DFT results

NaOsF6 (space group R-3) was studied in r2SCAN+SOC, where its magnetic moment equals 0.36 μB/atom.
Within DFT (r2SCAN), antiperovskite Ti3InN (-1% biaxial strain in the (001) plane) is found to have a lowest optical phonon at the zone centre (negative if imaginary) of 163.1 cm⁻¹.